First-principles data

At the HISS level, a near-interface Ga vacancy in an a-Al₂O₃/a-InGaZnO₄ stack (0.4 Å into the amorphous InGaZnO4 from interface 1) (remark: one site in one model; a metastable level in HSE06; includes a wider rearrangement of the stack; the same calculation in HSE06 missed its lab check) shows a transition level above valence band of amorphous InGaZnO4 (+2/+1) of 1.02 eV and a transition level above valence band of amorphous InGaZnO4 (0/-1) of 2.08 eV.

At the TASK level, a V_O–N complex (2 N in place of 2 O next to the vacancy) near the a-SiO₂/a-InGaZnO₄ interface in model 2 (0.4 Å into the amorphous SiO2 from interface 1) (remark: one site in one model; a nearby site is lower; a lower state of another sort isn't counted; includes a wider rearrangement of the stack; the same calculation in HSE06 missed its lab check) shows a transition level above valence band of amorphous InGaZnO4 (+1/0) of 0.21 eV.